When a Bi-for-Se substitution (Bi_Se) (next to 4 Cd) in trigonal Cd7HgS6Se2 [P3m1] (1 of 6 replaced) is calculated with HSE06 hybrid DFT (remark: doubtful: a missing or small moment may come from starting with too little spin, or none), the calculated maximum gap around the Fermi energy is 0.376 eV, the calculated occupied-unoccupied gap is 0.000 eV, the net spin magnetization integrated over the cell is 0.000 μ_B and the maximum atom-resolved spin moment is 0.000 μ_B.
When hexagonal CaPtSn(10-10) [P-62m] (film 19.1 angstroms in thickness) is calculated with r2SCAN meta-GGA, the density of states N(E) averaged over approximately EF ± 0.2 eV is 0.417 states/eV per atom.
We ran DFT (PBEsol) on cubic NbIrCuAl [F-43m] and found that its lowest ω_opt(Γ) (< 0 if imaginary) is 98.13 cm⁻¹.
We ran r2SCAN meta-GGA on a substitutional Pb impurity (Pb_In) (8-fold site) in hexagonal indium (In) [P63/m] (1 of 24 replaced) (remark: doubtful: the cells may differ in a second way, such as a distortion that only some of them made, so their differences needn't come from the stated change) and found that its lattice parameter a is 9.111 Å, its lattice constant c is 4.734 Å and its per-atom volume change ΔV/V0 is 0.520 %.
When tetragonal Sc4Zr [I4/m] is calculated with DFT (PBEsol), the ΔHf is 0.02 eV per atom.
We ran DFT (PBEsol) on trigonal HgZn3Se4(11-20) [P3m1] (film 8.1 angstroms in thickness) and found that its calculated band gap Eg is 1.54 eV.
We ran r2SCAN meta-GGA on a P-for-N substitution (P_N) in monoclinic In3Ga3N2As4 [Cm] (1 of 6 replaced) and found that its lattice parameter a is 6.802 Å, its b-axis lattice constant is 11.82 Å, its lattice constant c is 6.774 Å, its ⟨dNN⟩ at the dopant site is 2.331 Å and its per-atom volume change ΔV/V0 is 2.877 %.
We ran OFR2 on an As-for-Si substitution (As_Si) (site 1 of 2) in orthorhombic Nb2IrPdSi2 [Pmc21] (1 of 8 replaced) and found that its density of states N(E) averaged over approximately EF ± 0.4 eV is 0.530 states/eV per atom.
When monoclinic Sc2Mn2Ga2C(100) [C2/m] (film 4.3 angstroms in thickness) is calculated with HSE06 hybrid DFT (remark: doubtful: it includes the strain energy of another functional's geometry), the surface energy γ is 0.39 J/m^2.
We ran DFT-LDA on monoclinic Hf4Pt2NiPdGe4 [Cm] and found that its directional harmonic mean hole mass ⟨1/mh*⟩⁻¹ is 0.443 mₑ.
We ran r2SCAN meta-GGA on an As-for-Se substitution (As_Se) in triclinic CaCu2Sb2O4Se2 [P-1] (1 of 8 replaced) (remark: doubtful: it includes the strain energy of another functional's geometry) and found that its substitution energy E_sub is 0.98 eV.
When orthorhombic Li2RuSnO6 [Pnn2] is calculated with DFT (PBEsol), the vL (polycrystal) is 5.588 km s⁻¹, the polycrystalline shear wave velocity is 3.006 km s⁻¹ and the θD from the mean sound velocity is 452.6 K.
When tetragonal LaAlO [P4/nmm] is calculated with DFT (PBEsol), the density of states N(E) averaged over approximately EF ± 0.4 eV is 0.468 states/eV per atom.
We ran r2SCAN meta-GGA on a neutral In vacancy (next to 11 In and 1 Sr) in SrIn8 [I4/mmm] (27-atom cell, In-rich) and found that its defect formation energy is 0.16 eV.
We ran DFT (PBEsol) on a neutral Ni-on-Ru antisite (site 2 of 3) in Nb2Ru3Ni3Al4 [P1] (36-atom cell) (remark: doubtful: it relaxed to a cell whose proportions differ from the given one's by over 8%) and found that its density of states N(E) averaged over approximately EF ± 0.4 eV is 0.593 states/eV per atom.
When trigonal ScAl5N6 [P31m] is calculated with r2SCAN meta-GGA, the calculated band gap Eg is 4.37 eV.
When the (11-20) surface of RbCrSe2 [R3m] (7.6 Å film) is calculated with r2SCAN meta-GGA, the surface energy γ is 0.45 J/m^2.
We ran DFT (PBEsol) on tetragonal ScNbSi [P4/nmm] and found that its volume per atom is 18.0 Å^3/atom.
We ran HSE06+D3 on a sheet of monoclinic AsSeCl [C2/m] (3 layers thick) and found that its average nearest-neighbor distance is 2.529 Å, its height difference Δz between the highest and lowest atoms is 16.04 Å and its mean interlayer distance is 6.342 Å.
When a neutral In monovacancy (V_In) (4-fold site) in monoclinic In4SnO8 [C2/m] (supercell of 26 atoms) is calculated with r2SCAN meta-GGA, the average nearest-neighbor outward relaxation at the defect site is 0.064 Å and the greatest distance moved by any host atom is 0.270 Å.
We ran DD-r2SCANH on a Cd-for-Ga substitution (Cd_Ga) in tetragonal BaSr2GaO4F [I4/mcm] (1 of 4 replaced) (remark: doubtful: the run may have ended in a false, metastable or unconverged electronic or spin state) and found that its calculated maximum gap around the Fermi energy is 5.060 eV, its calculated occupied-unoccupied gap is 0.000 eV and its maximum atom-resolved spin moment is 0.251 μ_B.
When a (311)-oriented surface of cubic copper germanide (Cu3Ge) [Pm-3m] (film 4.4 angstroms in thickness) is calculated with DFT-LDA (remark: doubtful: it includes the strain energy of another functional's geometry), the surface energy γ is 1.33 J/m^2.
We ran DFT-LDA on cubic SrCaPtAu(110) [F-43m] (film 5.1 angstroms in thickness) (remark: doubtful: it includes the strain energy of another functional's geometry) and found that its surface energy γ is 0.65 J/m^2.
We ran r2SCAN meta-GGA on Ni substituting for Sn in rock-salt SnTe [Fm-3m] (1 in 16) and found that its substitution energy E_sub is 1.34 eV.
We ran PBEsol+DMFT on hexagonal FeCoPt(11-20) [P-6m2] (film 6.1 angstroms in thickness) and found that its largest long-lived d-shell local moment in the paramagnetic state is 2.808 μ_B and its largest instantaneous d-shell magnetic moment is 2.948 μ_B.
When trigonal Zr2NbMo3N6 [P312] is calculated with MS0, the density of states N(E) averaged over approximately EF ± 0.4 eV is 0.375 states/eV per atom.
We ran HSE06 hybrid DFT on a (010)-oriented surface of monoclinic cobalt pyrovanadate (Co2V2O7) [C2/m] (film 8.5 angstroms in thickness) and found that its electron affinity (EA) is 3.84 eV.
When tetragonal SrRhGa(101) [P4/nmm] (film 7.5 angstroms in thickness) is calculated with PET-OMAD-S (machine-learned potential), the surface energy γ is 0.84 J/m^2.
When trigonal Pt2AuTe3(0001) [P-3m1] (film 5.1 angstroms in thickness) is calculated with HSE06 hybrid DFT, the E_vac − E_VBM is 5.20 eV.
When a Mn-for-Cd substitution (Mn_Cd) (site 2 of 4) in monoclinic Mg2Cd4S5Se [Cm] (1 of 12 replaced) is calculated with HSE06 hybrid DFT (remark: doubtful: it includes the strain energy of another functional's geometry), the substitution energy E_sub is -0.78 eV.
We ran AM05 on orthorhombic Rh2MoWO10 [Pmm2] (remark: doubtful) and found that its total magnetic moment per atom is 0.05 μB/atom.
When orthorhombic Pb4S3Se(001) [Pmmn] (film 16.8 angstroms in thickness) is calculated with HSE06 hybrid DFT, the average nearest-neighbor distance is 2.802 Å, the slab thickness d between the centres of the outermost atoms is 14.92 Å and the shortest interatomic distance d_min is 2.756 Å.